Simulation summary

S→Rh substitution (S in place of Rh) at the Σ3 (111)[1-10] symmetric tilt GB in CsCl-structure RhAl, solute at the Rh site with the most free volume, 1 atom per 0.61 nm² | r2SCAN (remark: not checked against measurements; the solute relaxes over 1 Å off that site) | segregation energy from a substitutional site in bulk RhAl (negative if bound) -1.67 eV